Calculated properties

Calculations on GdCuAl (#189) with r2SCAN (remark: metallic, and in good metals electrons carry most of the heat) yield a ratio of bulk to shear moduli (K/G) of 1.77, a longitudinal sound velocity of 4.58 km/s, a transverse sound velocity of 2.60 km/s, an average speed of sound of 2.89 km/s, a Debye temperature (Θ_D) of 321 K and a glass limit of κ_lat of 0.76 W/(m K).

With r2SCAN+rVV10, we obtain for Rb3OI (#194) a ratio of bulk to shear moduli (K/G) of 1.79, a longitudinal sound velocity of 2.79 km/s, a transverse sound velocity of 1.58 km/s, an average speed of sound of 1.75 km/s, a Debye temperature (Θ_D) of 161 K and a glass limit of κ_lat of 0.31 W/(m K).

Calculations on V2Fe3Pt3 (#47) with r2SCAN (remark: metallic, and in good metals electrons carry most of the heat) yield a ratio of bulk to shear moduli (K/G) of 1.83, a longitudinal sound velocity of 5.02 km/s, a transverse sound velocity of 2.82 km/s, an average speed of sound of 3.14 km/s, a Debye temperature (Θ_D) of 391 K and a glass limit of κ_lat of 1.0 W/(m K).

With r2SCAN, we obtain for Y13Sc3 (#38) (remark: metallic, and in good metals electrons carry most of the heat) a ratio of bulk to shear moduli (K/G) of 1.50, a longitudinal sound velocity of 4.40 km/s, a transverse sound velocity of 2.61 km/s, an average speed of sound of 2.89 km/s, a Debye temperature (Θ_D) of 271 K and a glass limit of κ_lat of 0.53 W/(m K).

Calculations on Co3Ir2 (#12) with r2SCAN (remark: metallic, and in good metals electrons carry most of the heat) yield a ratio of bulk to shear moduli (K/G) of 2.08, a longitudinal sound velocity of 4.85 km/s, a transverse sound velocity of 2.63 km/s, an average speed of sound of 2.93 km/s, a Debye temperature (Θ_D) of 376 K and a glass limit of κ_lat of 1.0 W/(m K).

Calculations on Y12Ni5Sn (#71) with r2SCAN (remark: metallic, and in good metals electrons carry most of the heat) yield a ratio of bulk to shear moduli (K/G) of 2.23, a longitudinal sound velocity of 4.16 km/s, a transverse sound velocity of 2.20 km/s, an average speed of sound of 2.46 km/s, a Debye temperature (Θ_D) of 251 K and a glass limit of κ_lat of 0.56 W/(m K).

Calculations on ordered scheelite-type bismuth iron molybdate with r2SCAN+U yield a ratio of bulk to shear moduli (K/G) of 2.14, a longitudinal sound velocity of 4.31 km/s, a transverse sound velocity of 2.32 km/s, an average speed of sound of 2.59 km/s, a Debye temperature (Θ_D) of 321 K and a glass limit of κ_lat of 0.86 W/(m K).

With r2SCAN, we obtain for Ca3Cu2Ge4 (C2/m) (remark: metallic, and in good metals electrons carry most of the heat) a ratio of bulk to shear moduli (K/G) of 1.59, a longitudinal sound velocity of 4.95 km/s, a transverse sound velocity of 2.90 km/s, an average speed of sound of 3.21 km/s, a Debye temperature (Θ_D) of 351 K and a glass limit of κ_lat of 0.81 W/(m K).